Computed values

crystal & space group & system & method & remark & result \\
\hline
Pt1 S8 Sn1 Zr2 & P3m1 & - & HSE06 & - & computed band gap 1.35 eV \\
Ba3 P4 Zn2 & C2/m & - & GAM & - & volume 27.4 Å³ per atom \\
Au1 Cu1 La2 & Amm2 & - & HSE06 & - & computed band gap 0.00 eV \\
Al1 Ge2 O6 Ta1 & Pmm2 & - & SevenNet-0 (machine-learned potential) & without LO-TO splitting & highest zone-center phonon frequency 776 cm⁻¹ \\
ordered In$_{0.5}$Al$_{0.5}$N & Pmm2 & - & r²SCAN & - & lowest optical phonon at the zone centre (negative if imaginary) 82.81 cm⁻¹; mean lattice thermal conductivity at 300 K 67.68 W/(m K); mean lattice thermal conductivity at 300 K with a single isotope of each element 68.15 W/(m K) \\
Ni2 Te1 Y2 & P$\bar{6}$m2 & ε$_{biax}$ = +2% in the (0001) plane & PBEsol & without LO-TO splitting & highest zone-center phonon frequency 229 cm⁻¹ \\
S5 Sr6 Te1 & C2/m & - & PET-OMAD-S (machine-learned potential) & - & volume 28.1 Å³ per atom \\
Ni3Sn & I4/mmm & -3% biaxial strain in the (110) plane & PET-MAD-S 1.6 (machine-learned potential) & without LO-TO splitting & highest zone-center phonon frequency 275 cm⁻¹ \\
B2 ScCu & Pm-3m & - & PBEsol & doubtful: differences from other cells or methods may come from unequal k-meshes, smearings or other settings & mean linear thermal expansion coefficient at 300 K 13.29 10⁻⁶/K; mean Grüneisen parameter at 300 K 1.607 \\
Ge2 Pb1 Si5 & I$\bar{4}$2m & - & PET-OMAD-S (machine-learned potential) & - & shear modulus (Hill average) 37.91 GPa; Young's modulus (Hill average) 96.47 GPa; elastic constant C11 106.5 GPa; elastic constant C12 50.84 GPa; elastic constant C13 53.96 GPa; elastic constant C33 104.6 GPa \\
beta-oxalic acid (C$_2$H$_2$O$_4$) & - & external pressure of 4 GPa & DD-PBE0 & - & computed band gap 6.89 eV \\
MgHgS2 & R-3m & - & r²SCAN & - & formation energy -0.88 eV per atom \\
pyrite-type SiN$_2$ & - & - & PET-OMAD-S (machine-learned potential) & - & volume 7.3 Å³ per atom \\
Mg1 Sb2 Sr2 & Cmc2$_1$ & uniaxial [001] strain of -2.4% & HSE06 & without LO-TO splitting & highest zone-center phonon frequency 252 cm⁻¹ \\
Ba1 Na1 O6 Ti2 & P4/mmm & - & HSE06 & - & lowest optical phonon at the zone centre (negative if imaginary) -143.5 cm⁻¹ \\
Bi2 Br1 I1 Se2 & Pm & - & LDA & - & computed smallest direct gap 1.169 eV \\
Au1 Ir1 Ni1 Ta1 & I$\bar{4}$m2 & - & r²SCAN & - & volume 14.7 Å³ per atom \\
white tin (tin) & - & uniaxial [100] strain of +0.5% & r²SCAN & - & lowest optical phonon at the zone centre (negative if imaginary) 48.23 cm⁻¹ \\
rock salt magnesium selenide & - & ε$_{biax}$ = -3% in the (001) plane, all other strains zero & r²SCAN & - & mean distance to the nearest neighbour 2.650 Å; shortest distance from Mg to its first shell of neighbours 2.650 Å; longest distance from Mg to its first shell of neighbours 2.732 Å \\
Au1 Ca2 N1 Ni1 & P4/mmm & - & BLYP & - & volume 19.1 Å³ per atom \\
Hf1 Se8 Sn1 Ta2 & C2/m & - & HSE06+D3(BJ) & - & density of states within about 0.4 eV of the Fermi level 0.251 states/eV per atom \\
In2 Pd1 & I4/mcm & - & PET-MAD-S 1.6 (machine-learned potential) & - & volume 20.4 Å³ per atom \\
CaYCu2Ge2 & P-3m1 & - & PBEsol & - & formation energy -0.61 eV per atom \\
Nb2W3Al & R-3m & - & vdW-DF3-opt2 & - & volume 16.8 Å³ per atom \\